First-principles data

revTPSS gives TiWMo2Al12 in P-1 (remark: doubtful: it includes the strain energy of another functional's geometry) a ΔE_mix vs. C2/m TiMoAl6 and C2/m WMoAl6 of -14.51 meV/atom.